{"compound": "amorphous Al2O3 with 7.2 OH per nm², carrying the product of Ru(chd)(CO)3 → Ru(chd)(CO)2* + CO", "system": "reaction Ru(chd)(CO)2* + H2 → RuH(CO)2(chd·H)* (and then RuC8H10O2 leaves to the gas), 1.11 nm² cell, gas at 10 Pa", "method": "transition-state theory on rev-vdW-DF2//r2SCAN+rVV10", "remark": "not checked against measurements; an upper limit; one patch of a glass that a learned potential made; the path runs on past a lower product; the saddle covers only part of the step; the saddle may be that of another motion; the slab has a lower form; with estimated vibrations", "log10 of the site-normalized net reaction rate in s⁻¹ at 150 °C, with competing channels neglected": -8.7, "log10 of the site-normalized net reaction rate in s⁻¹ at 250 °C, with competing channels neglected": -5.5, "log10 of the site-normalized net reaction rate in s⁻¹ at 350 °C, with competing channels neglected": -3.4, "log10 of the site-normalized net reaction rate in s⁻¹ at 450 °C, with competing channels neglected": -1.9}
{"compound": "amorphous SiO2 film surface with an areal OH density of 4.1/nm²", "system": "reaction O-H* + MoO2Cl2 → O-MoO2Cl* + HCl at a full inhibitor layer of phenylphosphonic acid (bound by PhPO3H2 + OH* → PC6H6O3* + H2O; 3.4 per nm²), lateral cell area 1.45 nm², under 10 Pa of gas", "method": "transition-state theory on rev-vdW-DF2//r2SCAN+rVV10", "remark": "not checked against measurements; a higher saddle may lie on the way; a surface atom is drawn up, over an unknown barrier; an unconfirmed saddle; one patch of a glass that a learned potential made; the slab has a lower form; with estimated vibrations", "log10 of the site-normalized net reaction rate in s⁻¹ at 250 °C, with competing channels neglected": -16.1, "log10 of the site-normalized net reaction rate in s⁻¹ at 400 °C, with competing channels neglected": -12.7, "log10 of the site-normalized net reaction rate in s⁻¹ at 550 °C, with competing channels neglected": -10.5}
{"compound": "β-Si3N4(0001) covered with Cl (6.0 nm⁻²) and NH (6.0 nm⁻²)", "system": "reaction Ru(dmbd)(CO)3 → Ru(dmbd)(CO)2* + CO (Ru(dmbd)(CO)3 = tricarbonyl(2,3-dimethylbutadiene)ruthenium), lateral cell area 1.50 nm², under 10 Pa of gas", "method": "transition-state theory on HSE06-D3(BJ)//r2SCAN+rVV10", "remark": "r2SCAN+rVV10 missed its lab check on sticking probabilities", "log10 of the site-normalized net reaction rate in s⁻¹ at 150 °C, with competing channels neglected": -14.5, "log10 of the site-normalized net reaction rate in s⁻¹ at 250 °C, with competing channels neglected": -11.8, "log10 of the site-normalized net reaction rate in s⁻¹ at 350 °C, with competing channels neglected": -9.9, "log10 of the site-normalized net reaction rate in s⁻¹ at 450 °C, with competing channels neglected": -8.6}
{"compound": "bare TiN(100)", "system": "reaction RuCpEt(CO)2 → Ru(C5H5)Et(CO)* + CO* (RuCpEt(CO)2 = dicarbonyl(cyclopentadienyl)(ethyl)ruthenium) at a full inhibitor layer of butanethiol (bound by BuSH → C4H9S* + ½ H2; 5.6 per nm²), less one molecule per cell,, 1.78 nm² cell, gas at 10 Pa", "method": "transition-state theory on optB88-vdW//r2SCAN+rVV10", "remark": "not checked against measurements; a higher saddle may lie on the way; a spectator ligand has slipped on or left its metal; an unconfirmed saddle; its electronic state is in doubt; the inhibitors move aside, over an unknown barrier; the product can fall back, so it assumes a further step that takes 1 s; the reference layer relaxed to a lower form; with estimated vibrations", "log10 of the site-normalized net reaction rate in s⁻¹ at 150 °C, with competing channels neglected": -35.4, "log10 of the site-normalized net reaction rate in s⁻¹ at 250 °C, with competing channels neglected": -31.8, "log10 of the site-normalized net reaction rate in s⁻¹ at 350 °C, with competing channels neglected": -29.3}
{"compound": "clean Ru(0001)", "system": "reaction C8H10N* + H2O → PhNMe2 + OH* at a full inhibitor layer of N,N-dimethylaniline (bound by PhNMe2 → C8H10N* + ½ H2; 1.9 per nm²), lateral cell area 1.57 nm², under 10 Pa of gas", "method": "transition-state theory on r2SCAN+rVV10", "remark": "this method missed its lab check on layers' densities and losses; a higher saddle may lie on the way; the loss may only thin the layer", "log10 of the site-normalized net reaction rate in s⁻¹ at 150 °C, with competing channels neglected": -10.2, "log10 of the site-normalized net reaction rate in s⁻¹ at 250 °C, with competing channels neglected": -6.6, "log10 of the site-normalized net reaction rate in s⁻¹ at 350 °C, with competing channels neglected": -4.3, "log10 of the site-normalized net reaction rate in s⁻¹ at 450 °C, with competing channels neglected": -3.1}
{"compound": "clean Cu(111)", "system": "reaction Ru(PhEt)(Et-chd) → Ru(Et-chd)* + PhEt* (Ru(PhEt)(Et-chd) = (1-ethyl-1,4-cyclohexadiene)(ethylbenzene)ruthenium) at a full inhibitor layer of butanethiol (bound by BuSH → C4H9S* + ½ H2; 6.1 per nm²), less one molecule per cell,, lateral cell area 1.48 nm², under 10 Pa of gas", "method": "transition-state theory on r2SCAN+rVV10", "remark": "not checked against measurements; a surface atom is drawn up, over an unknown barrier; from a constrained structure, not a true saddle; the final products' energy is unknown; the inhibitors move aside, over an unknown barrier; with estimated vibrations", "log10 of the site-normalized net reaction rate in s⁻¹ at 150 °C, with competing channels neglected": -38.5, "log10 of the site-normalized net reaction rate in s⁻¹ at 250 °C, with competing channels neglected": -31.4, "log10 of the site-normalized net reaction rate in s⁻¹ at 350 °C, with competing channels neglected": -26.5}
{"compound": "amorphous HfO2 with 6.7 F per nm²", "system": "reaction HfCl4 → HfCl3* + Cl* at a full inhibitor layer of aniline (bound by aniline → aniline*; 3.3 per nm²), less one molecule per cell,, 1.19 nm² cell, gas at 10 Pa", "method": "transition-state theory on rev-vdW-DF2//r2SCAN+rVV10", "remark": "not checked against measurements; a lower path may exist; from a constrained structure, not a true saddle; in the adsorbed product the ligand only bridges to the surface; one patch of a glass that a learned potential made; the product can fall back, so it assumes a further step that takes 1 s; the rate leaves out the wait in a deeper state, so may be far too fast; the slab has a lower form; the top may be a constrained point on the way into the layer; the top of the way in, as none of the reaction's own was located; with estimated vibrations", "log10 of the site-normalized net reaction rate in s⁻¹ at 150 °C, with competing channels neglected": 2.9, "log10 of the site-normalized net reaction rate in s⁻¹ at 250 °C, with competing channels neglected": -0.3, "log10 of the site-normalized net reaction rate in s⁻¹ at 350 °C, with competing channels neglected": -2.4}
{"compound": "clean W(110)", "system": "reaction WOCl4 → WOCl3* + Cl* at a full inhibitor layer of (dimethylamino)trimethylsilane (bound by SiMe3(NMe2) → SiC5H14N* + ½ H2; 2.0 per nm²), lateral cell area 1.48 nm², under 10 Pa of gas", "method": "transition-state theory on r2SCAN+rVV10", "remark": "not checked against measurements; from a constrained structure, not a true saddle; may include the layer's own decomposition; other bonds change too; with estimated vibrations", "log10 of the site-normalized net reaction rate in s⁻¹ at 250 °C, with competing channels neglected": 4.1, "log10 of the site-normalized net reaction rate in s⁻¹ at 400 °C, with competing channels neglected": 4.0, "log10 of the site-normalized net reaction rate in s⁻¹ at 550 °C, with competing channels neglected": 4.0}